{"compound": "PdLi2H4", "space_group": "I4/mmm", "method": "LDA", "remark": "without LO-TO splitting", "top optical phonon [cm-1]": 1918}
{"compound": "AlGaS3(100)", "space_group": "C2/m", "system": "film 15.1 angstroms in thickness", "method": "PBEsol+D3", "remark": "doubtful: it includes the strain energy of another functional's geometry", "surface energy [J/m2]": 0.4}
{"compound": "Bi4S3Te3", "space_group": "C2/m", "system": "2D sheet, thickness of 2 layers", "method": "PBE+D3(BJ)", "electron affinity [eV]": 5.0}
{"compound": "Ge3Si", "space_group": "P3m1", "system": "(11-20) surface, 10.0 Å film, hydrogen-capped", "method": "revPBE", "remark": "doubtful: it includes the strain energy of another functional's geometry", "surface energy relative to the bulk and H2 molecules [J/m²]": 0.186}